Calculated properties

Compound, Theory, Result
O-covered Rh(111) prepared by dosing 1000 L of O2 at 250 K, kinetic Monte Carlo on the mean of r2SCAN and BEEF-vdW, O* coverage 0.50 ML
Σ = 11 (113) CSL boundary in copper with one C atom in each of voids 1 and 3, PET-MAD (a learned potential), segregation energy per point defect -0.425 eV; grain boundary formation energy -0.942 J/m2; GB excess volume 1.28 Å